Crystal  Symmetry  Case  Theory  Result  experiment
NbCu<sub>2</sub>TlS<sub>4</sub>  Ama2  -  r2SCAN meta-GGA  cell volume per atom 23.4 Å3/atom  -
gray tin (Sn)  -  +4.5% (001) biaxial strain, out-of-plane dimension fixed  MVS  computed direct band gap 0.228 eV  unstrained Sn (α, Fd-3m): band gap = 0.0 eV (0 K)
Cu<sub>6</sub>BSn<sub>2</sub>  Fm-3m  -  r2SCAN+rVV10  cell volume per atom 13.5 Å3/atom  -
Ta<sub>2</sub>AlLaO<sub>8</sub>  P2/m  -  r2SCAN+rVV10  ΔH<sub>f</sub> -3.21 eV/atom  -